DFT results

alpha-nickel(II) molybdate, Nb_{Mo} center (site 1 of 2), 1 in 4 / r2SCAN / substitution energy E_sub -0.87 eV
CaCuS₂ScTe in #63, Te_{Cu} (q = 0) center, 36-atom cell / r2SCAN / computed electronic gap between occupied and empty levels 0.000 eV
Al₂MoN₂Zr₃ in #156 / PET-OMat-S (machine-learned potential) (remark: without LO-TO splitting) / highest phonon wavenumber at q = 0 (without LO–TO splitting) 526 1/cm
Fe₂PdTi₃ in #123 / PBEsol (remark: without LO-TO splitting) / highest phonon wavenumber at q = 0 (without LO–TO splitting) 333 1/cm
CuTi₃ in #223, Ti_{Cu} (q = 0) center, 32-atom cell, Ti-rich / r²SCAN+rVV10 (remark: doubtful: it includes the strain energy of another functional's geometry) / energy of formation 1.05 eV
ordered RbNa₂As₀.₅P₀.₅ in #25 / LDA (remark: doubtful: it includes the strain energy of another functional's geometry) / mixing energy relative to RbNa₂P and RbNa₂As in the Pmmn structure 0.821 meV atom⁻¹
Co₉MoTa₂ in #164 / EAM (force field) / C44 53.94 GPa / Poisson's ratio νH in the Hill approximation 0.355 / longitudinal wave velocity of the polycrystalline aggregate 5.011 km/s / shear sound speed (polycrystalline) 2.378 km/s / Debye temperature from elastic constants 345.3 K
La2PtAl6Si4 in R-3m, (10-11) surface, 3.6 Å film / r2SCAN / mean nearest-neighbour distance 2.523 Å / separation of the film's two opposite outermost atomic planes 4.637 Å / smallest interatomic separation 2.420 Å